Computed values

HfNb2Mo3 (space group P4/mmm), Ti substituting for Nb, 1 in 8 | r²SCAN | substitution energy E_sub 0.25 eV
half-Heusler ThRhSb, (110) slab, slab thickness = 4.7 Å | HSEsol | theoretical band-gap energy 0.93 eV
LiCrSe₂ (space group P3̄m1) | GGA-PBEsol | V/N 17.7 Å³/atom
YZrSe₃ (space group P1̄), neutral zirconium vacancy defect (VZr), relative to the pure elements, supercell of 30 atoms | vdW-DF-C09 (remark: doubtful: it includes the strain energy of another functional's geometry) | formation energy E_f 1.80 eV
WFeIr6 (space group P4/mmm), Au substituting for Ir (site 2 of 2), 1 in 24 | HSE (remark: doubtful: it includes the strain energy of another functional's geometry) | substitution energy E_sub 1.21 eV
Ga₄AlAsSb₄ (space group Cm), (010) slab, slab thickness = 8.5 Å | HISS | E_vac − E_CBM 3.79 eV
Fe₃Pt₂Pd (space group P2/m), (001) slab, slab thickness = 19.6 Å | GGA-PBEsol | vacuum work function 5.12 eV
Sc₄SiAsS₂ (space group P2/m), neutral silicon vacancy defect (VSi), 32 atoms per supercell | HISS | DOS within ~0.4 eV of E_F 0.258 states/eV per atom
MoPt6Ni5 (space group Immm), (001) surface, 5.7 Å film | GGA-PBEsol | surface energy γ 2.39 J m⁻²
ordered ZrSe₁.₅Te₀.₅ (space group Cm) | HSE06+D3 | V/N 27.4 Å³/atom
PdAl₄Si (space group R3̄m), (112̄0) slab, slab thickness = 6.3 Å | GGA-PBEsol (remark: doubtful) | DOS within ~0.2 eV of E_F 0.402 states/eV per atom
Ti10Ga6C (space group P-31m), Ta substituting for Ti (site 1 of 3), 5% Ta | r2SCAN+SOC | DOS within ~0.4 eV of E_F 0.809 states/eV per atom
SrScAs (space group P4/nmm), (100) surface, 19.1 Å film | r²SCAN | surface energy γ 0.84 J m⁻²
Pt₂In₃ (space group P3̄m1) | GGA-PBEsol | a-axis lattice constant 4.536 Å | cell length c 5.535 Å; vs measured: a = 4.53, c = 5.51 Å (D5_13)
FeCo₃PtNi₃ (space group R3̄m) | PBEsol+DMFT | max. long-lived d moment (PM state) 2.627 μB | max. instantaneous d moment 2.820 μB
SnGeSSe (space group Pmmn), (100) slab, slab thickness = 4.0 Å | HSE | theoretical band-gap energy 1.67 eV